Task: estimate the HSE06 result for Au on Zr's site in ZrO2 (Pca21).
Answer: d_NN(Au–O) at q = -2 2.08 Å, displacement of Au from the lattice site in charge state -2 0.26 Å, d_NN(Au–O) at q = -3 2.07 Å and displacement of Au from the lattice site in charge state -3 1.05 Å

Task: estimate the LAK on r2SCAN geometries result for an In atom (bonded to 5 O; 3.04 Å from the defect) at an O vacancy (charge 0; the missing O was bonded to 3 In; nearest metals In at 1.5 Å, In at 1.8 Å, In at 3.0 Å, In at 3.6 Å and In at 3.7 Å) in amorphous In2O3 (a-In2O3) (remark: such values missed their lab check, which had only other elements; a learned potential made the glass).
Answer: ¹¹⁵In quadrupolar coupling constant C_Q -292 MHz